Computed values

## ZnSrSi (P63/mmc)
HSE06 results
ρ: 4.16 g/cm3
energy above the lowest-energy combination of other phases: -61 meV per atom
measured: density 4.13 g/cm³ (Ni2In type, direct density measurement)